Calculated properties

Ni2CuZn5 (space group I4/mmm) by HSE06 -> density of states within about 0.2 eV of the Fermi level 0.279 states/eV per atom
Mg6IrCu2 (space group P-3m1) by PET-OMAD-S (machine-learned potential) -> volume 17.0 Å³/atom
Heusler MnCo2Si (space group Fm-3m), +1% biaxial strain in the (001) plane, other dimensions held by PBEsol+SOC -> net magnetic moment 1.25 μB/atom; vs observed: unstrained MnCo2Si (L2_1 Heusler, Fm-3m): saturation moment per atom 1.25 μB
hafnium tritelluride (space group P21/m) by r2SCAN+D3(BJ) -> density of states within about 0.4 eV of the Fermi level 0.280 states/eV per atom, highest zone-centre vibration of the computed cell 184.6 cm⁻¹
Cd4SnTe5 (space group R3m) by r2SCAN -> volume 37.2 Å³/atom
Ta2Al3Pb (space group Fmmm) by PET-MAD-S 1.6 (machine-learned potential) (remark: without LO-TO splitting) -> highest zone-center phonon frequency 334 cm-1
Ti3W3Si4 (space group Amm2) by PET-OMAD-S (machine-learned potential) -> shear modulus (Hill average) 114.3 GPa, Young's modulus (Hill average) 287.7 GPa, Poisson's ratio (Hill average) 0.259, longitudinal speed of sound in a polycrystal 6.116 km/s, transverse speed of sound in a polycrystal 3.489 km/s, elastic Debye temperature 475.8 K
VSbO5 (space group C2/c) by HISS -> volume 14.2 Å³/atom
orthorhombic platinum monosilicide (space group Pnma), +4.5% [010]/[100] shear strain by r2SCAN -> mean distance to the nearest neighbour 2.414 Å, shortest distance from Si to its first shell of neighbours 2.414 Å, longest distance from Si to its first shell of neighbours 2.886 Å
TiMoRu3Co3 (space group P-4m2) by SevenNet-0 (machine-learned potential) -> bulk modulus 223 GPa
MgMoN2 (space group P63/mmc) by LDA -> computed band gap 0.75 eV
PbMgSnTe3 (space group Imm2) by PBEsol -> formation energy -0.48 eV/atom